Q: What does PET-OMat-S (machine-learned potential) give for BaSn2Te3 (P-3m1)?
A: The formation energy is -0.8 eV per atom.